formula & space group & case & theory & thermodynamic critical field μ₀H_c(T = 0 K) [mT] \\
\hline
cubic niobium cadmium antimonide Nb$_{12}$CdSb$_3$ & Fm$\bar{3}$ & spin-orbit: if heavy & derived from Eliashberg theory (on r2SCAN's linear response, with PBEsol's spin-orbit correction) & 670 \\